Computed values

* CaCu(CO3)2 (P21/c): r²SCAN (remark: the magnetic order is undecided) net magnetization 0.10 μB/atom
* monoclinic gallium tantalate (GaTaO₄) (C2/m, monoclinic): r2SCAN+rVV10 net magnetization 0.00 μB/atom
* rhombohedral Ti₃K₂Cs₂F₁₂ (R3̄m, rhombohedral): r2SCAN+U (remark: the magnetic order is undecided) net magnetization 0.21 μB/atom
* trigonal Zr₄Li₃As₅ (P3̄m1, trigonal): r²SCAN net magnetization 0.00 μB/atom